Simulation summary

Calculations on H$_2$O$_2$(ads) → OOH(ads) + H(ads) on Rh(111) at a CO precoverage of 9.9 nm⁻² (slab cell with a surface area of 1.01 nm²) with RPBE//rev-vdW-DF2 (remark: the reactant is unbound in this method, so this means little) yield a transition-state energy relative to the adsorbed reactant of 1.21 eV. With rev-vdW-DF2, we obtain for the reaction AlH(acac)* → Al(acac)* + H* on Al-terminated Ni2Al3(10-11) (acac: acetylacetonate) (remark: this method missed its lab check; an earlier saddle may be higher) a transition-state energy relative to the adsorbed reactant of 0.59 eV. Calculations on the reaction AlH(iPr-amd)* → Al(iPr-amd)* + H* on Al/Cu-terminated θ-CuAl2(101) (iPr-amd: N,N'-diisopropylacetamidinate) with optB88-vdW//rev-vdW-DF2 (remark: the same calculation in rev-vdW-DF2 missed its lab check) yield a transition-state energy relative to the adsorbed reactant of 0.37 eV. With r²SCAN+rVV10//rev-vdW-DF2, we obtain for the reaction Al(CH3CH(CH2)CH3)2* → Al(CH3CH(CH2)CH3)* + CH3CH(CH2)CH3* on Al/Cu-terminated η2-CuAl(001) (axes b < c < a) (remark: the same calculation in rev-vdW-DF2 missed its lab check) a transition-state energy relative to the adsorbed reactant of 0.38 eV. Calculations on the reaction SiCl2F2* → SiClF2* + Cl* on Si-terminated ZrSi2(021) (axes c < a < b) with rev-vdW-DF2 (remark: this method missed its lab check; DFT didn't follow the whole path) yield a transition-state energy relative to the adsorbed reactant of 0.31 eV and an E$_a$,app (from the gas-phase reactant) of 0.01 eV. With optB88-vdW//rev-vdW-DF2, we obtain for *AlI$_4$ → *AlI$_3$ + *I on Al$_3$Ti(110) (Al-terminated) (remark: the same calculation in rev-vdW-DF2 missed its lab check; a pose with a barely broken bond is lower) a transition-state energy relative to the adsorbed reactant of 0.53 eV. With RPBE//rev-vdW-DF2, we obtain for the reaction Mo((CH3)3CN)2(N(CH3)2)* → Mo((CH3)3CN)(N(CH3)2)* + (CH3)3CN* on Si-terminated Mo5Si3(110) a transition-state energy relative to the adsorbed reactant of 0.36 eV. With optB88-vdW//rev-vdW-DF2, we obtain for the surface reaction CH$_3$C(N)NC_ads → CH$_2$C(N)NC_ads + H_ads on RuAl(110), Al/Ru termination (remark: the same calculation in rev-vdW-DF2 missed its lab check) a transition-state energy relative to the adsorbed reactant of 1.06 eV.